With rVV10, we obtain for YClBr₂ (No. 12) ((001) in-plane biaxial strain of +2.25%, no out-of-plane cell relaxation) an energy relative to the unstrained structure of 3.653 meV per atom and a ⟨σ∥⟩ (tension positive) of 0.814 GPa.